a-InGaZnO4 surface at a coverage of 6.9 OH/nm², loss peak (mostly the O-H stretch of OH bonded to Ga) in the infrared difference spectrum (after less before, reacting groups only, field normal to the surface, 20 cm-1 line width) of the step O-H* + O-ZnEt* → (O)2Zn* + C2H6 (earlier: ZnEt2 binds at O-H and loses Et as C2H6), computational cell 1.2 nm² in area by r2SCAN+rVV10 (remark: not checked against measurements; one small patch, and a learned potential made the glass; the product may have lower forms) => IR band strength lost per cell, taken as that of one line with the same peak amplitude 5.2 km/mol
low-cristobalite SiO2(101) (single-silanol coverage: 4.9 nm⁻²), loss peak (mostly the O-H stretch of OH bonded to Hf; the higher in wavenumber of 2 such) in the infrared difference spectrum (after less before, reacting groups only, field normal to the surface, 20 cm-1 line width) of the step Hf-O-H* + SiMe3(NMe2) → Hf-O-SiMe3* + HNMe2 (earlier: HfCl4 binds at O-H and loses Cl as HCl, then H2O replaces the grafted group's Cl with OH, releasing HCl (three times)), computational cell 1.6 nm² in area by r2SCAN+rVV10 (remark: not checked against measurements; the product may have lower forms) => IR band strength lost per cell, taken as that of one line with the same peak amplitude 100 km/mol
bare Ir(111) surface, loss peak (mostly the Si-H stretch of SiH2 bonded to three Ir; the higher in wavenumber of 2 such) in the infrared difference spectrum (after less before, reacting groups only, field normal to the surface, 20 cm-1 line width) of the step SiH3* → SiH2* + H* (earlier: SiH4 dissociates at its bond to H), computational cell 1.0 nm² in area by r2SCAN+rVV10 (remark: not checked against measurements; one H had left the Si atom beforehand, which the equation doesn't show; the product may have lower forms) => IR band strength lost per cell, taken as that of one line with the same peak amplitude 26 km/mol
β-Si3N4(0001) with NH2 and NH coverages of 6.0 and 6.0 nm⁻², loss peak (mostly the N-H stretch of hydrogen-bonded NH2 bonded to Si) in the infrared difference spectrum (after less before, reacting groups only, field normal to the surface, 20 cm-1 line width) of the step N-Hf(NH2)(NMe2)2* + NH3 → N-Hf(NH2)2(NMe2)* + HNMe2 (earlier: Hf(NMe2)4 binds at N-H and loses NMe2 as HNMe2, then NH3 replaces the grafted group's NMe2 with NH2, releasing HNMe2), computational cell 1.5 nm² in area by r2SCAN+rVV10 (remark: not checked against measurements; the product may have lower forms) => IR band strength lost per cell, taken as that of one line with the same peak amplitude 89 km/mol
otherwise H-covered Si(110), loss peak (mostly the umbrella of CH3 bonded to Ge) in the infrared difference spectrum (after less before, reacting groups only, field normal to the surface, 20 cm-1 line width) of the step CH3* + H* → CH4(g) (at two bonded surface atoms (Ge-CH3 and Ge-H)), 1.3 nm² cell by r2SCAN+rVV10 (remark: not checked against measurements; the product may have lower forms) => IR band strength lost per cell, taken as that of one line with the same peak amplitude 1.4 km/mol
hydroxylated m-HfO2(001) (7.6 μ-OH per nm²), loss peak (mostly the bend of OH bonded to two Hf) in the infrared difference spectrum (after less before, reacting groups only, field normal to the surface, 20 cm-1 line width) of the step O-H* + MoO2Cl2 → O-MoO2Cl* + HCl, computational cell 1.1 nm² in area by r2SCAN+rVV10 (remark: not checked against measurements; the product may have lower forms) => IR band strength lost per cell, taken as that of one line with the same peak amplitude 2.5 km/mol